Simulation summary

Task: estimate the DFT (LDA) result for the palladium selenide Pd₃Se₄ (C2/m, monoclinic).
Answer: ΔEf -0.3 eV atom⁻¹